Calculated properties

Formula; Symmetry; Case; Method; Remark; Direct multiphonon electron capture cross-section at room temperature, charge state 0 [cm²]
diamond cubic Si; Fd-3m; C on Si's site next to Pt on Si's site, net spin 0 μB at charge 0 and 1 μB at charge -1; DD-r²SCAN + one-dimensional multiphonon theory with HSE06 coupling; "from an extrapolated curve; such values missed their lab check badly, and real capture can be far faster"; 4.9e-16